First-principles data

Compound	Space group	Case	Theory	Remark	Result
cubic perovskite BaFeO3	-	-	GGA-PBEsol	-	density of states within about 0.2 eV of the Fermi level 0.231 states/eV per atom; spin polarisation near the Fermi level -22.74 %
CsCu2Br3	No. 63	under biaxial strain of -3.6% in the (001) plane, other dimensions fixed	GGA-PBE	-	energy relative to the unstrained cell 6.206 meV/atom; mean in-plane stress, positive in tension -0.929 GPa
GeSi2P4	No. 11	biaxial ε∥ = -2.4%, (100) plane	GGA-PBEsol	-	lattice constant a 9.845 Å; lattice constant b 3.626 Å; lattice constant c 9.589 Å; density 2.780 g/cm³; mean distance to the nearest neighbour 2.260 Å; shortest distance from P to its first shell of neighbours 2.236 Å
CaZn2P2	P-3m1	-1% uniaxial strain along [0001]	GGA-PBEsol	doubtful	static permittivity 18.8